Computed values

initially adsorbate-free Cu(111) slab with O added at an areal density of 6.1 nm⁻², recoil ejection of O from the surface, topmost O, bonded to 3 Cu atoms of the slab, initial velocity along the outward normal, 0.66 nm² supercell, T = 0 K | r2SCAN molecular dynamics (remark: not checked against measurements) | estimated outward kinetic energy Ek retained by the oxygen atom after ejection by a recoil of 4.79 eV 0.11 eV | estimated outward kinetic energy Ek retained by the oxygen atom after ejection by a recoil of 6.568 eV 1.98 eV